DFT results

## AlNiCuTi in F-43m
GGA-PBEsol results
remark: doubtful
energy of mixing ΔE_mix (reference states: TiCu2Al and TiNi2Al, both in space group Fm-3m): -12.28 meV per atom